Simulation summary

At the HSE06 level, ordered Zr0.25Ti0.75Zn (space group P4mm, tetragonal) shows a density of states N(E) averaged over approximately E_F ± 0.2 eV of 0.682 states/eV per atom.

At the PBEsol level, C1 N1 Nb1 Ti1 (space group R3m, rhombohedral) shows a V/N of 10.2 A^3/atom.

According to r2SCAN, La1 Ni1 P2 Pd1 (space group I-4m2, tetragonal) has a density of states N(E) averaged over approximately E_F ± 0.2 eV of 0.344 states/eV per atom, an intraband plasma frequency ω_p (isotropic average) of 4.049 eV, an in-plane Drude plasma frequency of 3.796 eV, a bare c-axis plasma frequency ω_p,c of 4.511 eV, a mean ρ_0 × λ over crystal directions of 16.56 10⁻¹⁶ Ω m² and a basal-plane ρλ of 18.80 10⁻¹⁶ Ω m².

According to r²SCAN+rVV10, BN (space group Fmm2) (+4.5% shear strain between [001] and [100]) has a mean nearest-neighbour distance of 1.427 Å, a minimum first-shell distance around N of 1.427 Å and a distance from nitrogen to the furthest atom in its first coordination sphere of 1.461 Å.

At the r2SCAN level, Be1 Ge1 Na2 S1 Se3 (space group P1, triclinic) ((001)-plane biaxial strain: -1.5%) shows a static relative permittivity of 9.2.

At the HSE03 level, sulfurous oxychloride (SOCl2) (space group P21/m, monoclinic) (at a pressure of 1 GPa) shows a calculated band gap E_g of 4.13 eV.

At the HISS level, Au2 Pt3 (space group P-3m1, trigonal) shows a calculated band gap E_g of 0.00 eV.

According to r²SCAN+D4+SOC, Cd3 Hg1 S1 Te3 (space group P3m1, trigonal) has a heat of formation of -0.49 eV atom⁻¹.

At the LDA level, As1 Ba1 Li1 (space group P63/mmc, hexagonal) shows a m_e* of 0.33 m₀.

According to optB88-vdW, Cu4 S3 Se5 Si2 Zn2 (space group P1, triclinic) (remark: doubtful: it includes the strain energy of another functional's geometry) has a Cu2ZnSiS4–Cu2ZnSiSe4 mixing energy (Pmn21 endmembers as reference) of 2.347 meV atom⁻¹.

At the RS-DDH+SOC level, La1 Na1 Sr2 Te4 (space group P2/m, monoclinic) shows a calculated lowest direct band-gap energy E_dir of 1.667 eV.

At the SevenNet-l3i5 (machine-learned potential) level, Al3 Co1 Ru2 (space group P4/mmm, tetragonal) shows a C44 of 73.71 GPa, a VRH Poisson's ratio of 0.329, a speed of sound (longitudinal, polycrystalline) of 6.532 km s⁻¹, a transverse acoustic velocity v_T in polycrystalline form of 3.301 km s⁻¹ and a Θ_D (elastic) of 470.0 K.